DFT results

## 3C-SiC (F-43m), Li on C's site, charge +3, Li relaxed off the site, like an interstitial beside a vacancy, no free-carrier scattering
HSE06 (partly with r2SCAN force constants) + T-matrix and Boltzmann transport results
remark: the same calculation in r2SCAN missed its lab check on dopants that give free carriers; the defect's scattering is probably a little low; may not be converged in the phonon mesh; from a small supercell, whose images affect the defect strongly
lattice heat conductivity for 1 × 10¹⁷ defects per cubic centimetre at 300 K: 538 W/(m·K)
lattice thermal conductivity (LTC) with 1 × 10^18 defects/cm^3 at T = 300 K: 515 W/(m·K)
phononic thermal conductivity at 300 K with 1 × 10¹⁹ defects per cubic centimetre: 404 W/(m·K)
κ<sub>L</sub> at 300 K with 1 × 10²⁰ defects/cm³: 216 W/(m·K)